Crystal & Space group & System & Theory & Electron work function [eV] \\
\hline
Al1 Ca1 Pt1(100) surface & Pnma & 7.1 Å thick film & r2SCAN+D3(BJ)-ATM+SOC & 4.16 \\
Ti4InBiN2 & P-6m2 & (11-20) surface, 4.8 Å film & r2SCAN meta-GGA & 3.80 \\
Co1 Hf2 Sn1(100) surface & P2$_{1}$/m & 5.4 Å thick film & DFT (PBEsol) & 4.28 \\
Ge2 Ni1 Ti1(101) surface & P4/nmm & 10.1 Å thick film & r2SCAN meta-GGA & 4.80 \\
Ca1 Co2 N1 Si2(100) surface & I4/mmm & 7.4 Å thick film & HSE06 hybrid DFT & 4.27 \\
B2 Fe1 Mn1(010) surface & Amm2 & 4.3 Å thick film & r2SCAN+rVV10 & 4.48 \\
Al4 Ge2 La2 Ni1(101) surface & I4/mmm & 12.4 Å thick film & r2SCAN meta-GGA & 3.42 \\
Sc3SiN & - & (100) film, about 9 Å thick (on the ordered crystal's own axes) & optB88-vdW & 2.46 \\